{"compound": "Ni5Al", "space_group": "#59", "system": "(010) surface, t_film = 11.1 Å", "method": "PBEsol", "average DOS within approximately ±0.2 eV of the Fermi level [states/eV per atom]": 1.322, "spin polarization ratio near the Fermi energy [%]": -55.14, "largest atomic spin magnetic moment [μB]": 0.397}
{"compound": "ZrRhGe", "space_group": "Pnma", "system": "(010) surface, 4.0 Å film", "method": "PBEsol", "remark": "doubtful: the average over energy may be far from the value at the Fermi level itself, and can even change the other way", "average DOS within approximately ±0.2 eV of the Fermi level [states/eV per atom]": 0.789}
{"compound": "TiRh3", "system": "(111) film, about 13 Å thick", "method": "r²SCAN", "average DOS within approximately ±0.2 eV of the Fermi level [states/eV per atom]": 0.945}
{"compound": "Ni4Zn", "space_group": "#87", "method": "vdW-DF2", "average DOS within approximately ±0.2 eV of the Fermi level [states/eV per atom]": 1.207, "spin polarization ratio near the Fermi energy [%]": -56.64, "largest atomic spin magnetic moment [μB]": 0.324}